Ga<sub>2</sub>SiO<sub>5</sub> [Pnnm] was studied in HSE06 hybrid DFT, where its theoretical VBM–CBM gap equals 5.2 eV.
TbP<sub>5</sub>O<sub>14</sub> [P2<sub>1</sub>/c] was studied in HSE06 hybrid DFT (remark: 4f levels left out), where its theoretical VBM–CBM gap equals 7.5 eV.
EuHg<sub>7</sub>Zn<sub>8</sub>Se<sub>8</sub>S<sub>8</sub> [R3m] was studied in HSEsol, where its theoretical VBM–CBM gap equals 0.4 eV.
Within r2SCAN meta-GGA, Li3LaAs2 [R-3m] is found to have a theoretical VBM–CBM gap of 0.8 eV.
Within r2SCAN meta-GGA, Ge5O(AsO4)6 [R-3] is found to have a theoretical VBM–CBM gap of 3.6 eV.
NaTaN<sub>2</sub> [Pna2<sub>1</sub>] was studied in HSE06 hybrid DFT, where its theoretical VBM–CBM gap equals 3.9 eV.
TiH<sub>6</sub>C<sub>2</sub>P<sub>2</sub>O<sub>6</sub> [P6<sub>3</sub>] was studied in HSE06 hybrid DFT, where its theoretical VBM–CBM gap equals 5.1 eV.
Cd<sub>15</sub>PbGe<sub>8</sub>Si<sub>8</sub>P<sub>32</sub> [P-4] was studied in HSE06 hybrid DFT, where its theoretical VBM–CBM gap equals 1.0 eV.
Sr<sub>2</sub>BeSb<sub>2</sub> [P4<sub>2</sub>/mcm] was studied in HSE06 hybrid DFT, where its theoretical VBM–CBM gap equals 0.4 eV.
ordered Hf<sub>0.125</sub>Ti<sub>0.875</sub>N [Fm-3m] was studied in r2SCAN meta-GGA, where its theoretical VBM–CBM gap equals 0.0 eV.
ScGaS3 [R3m] was studied in r2SCAN+rVV10, where its theoretical VBM–CBM gap equals 1.7 eV.
ZnAl2TiN4 [Pc] was studied in HSE06 hybrid DFT, where its theoretical VBM–CBM gap equals 4.3 eV.